[r²SCAN] La3B4 (Immm), neutral B vacancy (site 1 of 2), 35-atom cell, B-rich: E_f = 1.9 eV
[PBEsol] niobium indium carbide MAX phase: density of states within about 0.4 eV of the Fermi energy = 0.435 states/eV per atom